With OFR2, we obtain for B2 Mo0.5W0.5 (m/n superlattice, m = 1, n = 1) a D(E) averaged from about 0.4 eV below to about 0.4 eV above EF of 0.521 states/eV per atom.